Simulation summary

Compound	Symmetry	Case	Theory	Remark	Result
Nb<sub>2</sub>Ti<sub>7</sub>Mn<sub>2</sub>N<sub>9</sub>	I4/mmm	double counting: fixed, bands: pbesol, kelvin: 600	PBEsol+DMFT at 600 K with a fixed double counting, paramagnetic	-	PM-state E<sub>gap</sub> (DMFT) 0.0 eV; DMFT mass enhancement 2.11; Sommerfeld coefficient γ per formula unit from DMFT 66.7 mJ/(mol K²); DMFT long-time local moment along one axis in the paramagnetic state, maximum over sites 1.59 μB; maximum DMFT instantaneous local moment √⟨m_z²⟩ 2.50 μB
TaFe2B4	Immm	-	r²SCAN	-	mass density 9.23 g/cc; energy above the convex hull of competing phases 35 meV atom⁻¹; atomisation energy per atom 6.43 eV atom⁻¹; DOS at the Fermi level 0.31 per eV per atom
MgFe2Si4O12	P-1	-	r2SCAN+U+rVV10	-	bulk modulus K 72 GPa
Ru<sub>2</sub>SrSi	Cmcm	-	PET-MAD, harmonic, on a structure that the potential relaxed and DFT didn't	-	wavenumber of the lowest-lying q = 0 optical phonon computed with an ML potential (negative for an unstable mode) 101 cm⁻¹; highest Γ-point phonon frequency without LO-TO splitting (machine-learning potential) 321 cm⁻¹; lowest cell-doubling zone-boundary phonon frequency (MLIP, imaginary modes shown as negative) 29 cm⁻¹; frequency of the most unstable phonon mode with a machine-learned interatomic potential (negative, or 0 if all modes are stable) 0 cm⁻¹; maximum phonon frequency (machine-learning potential) 332 cm⁻¹; average phonon frequency from a machine-learning interatomic potential 184 cm⁻¹
VZn<sub>3</sub>O<sub>5</sub>	Pmn2<sub>1</sub>	-	r2SCAN+U	the magnetic order is undecided	total magnetic moment per atom 0.00 μB per atom
wurtzite-derived Mg<sub>2</sub>SbN<sub>3</sub> (100) surface	-	-	r2SCAN+rVV10	-	surface energy per unit area 1.56 J/m²
PdMnGe<sub>2</sub>	P2<sub>1</sub>	-	r²SCAN	-	mass density 8.43 g/cc; energy above the convex hull of competing phases 147 meV atom⁻¹; atomisation energy per atom 3.93 eV atom⁻¹; DOS at the Fermi level 0.42 per eV per atom
GaRu<sub>3</sub>FeMoTiGe	P4/nmm	double counting: fixed, bands: pbesol, kelvin: 600	PBEsol+DMFT at 600 K with a fixed double counting	-	DMFT magnetic-ion character of the band-edge states (lesser of the two edge values, 0 if there is no gap or a broad band defines it) 0.00 %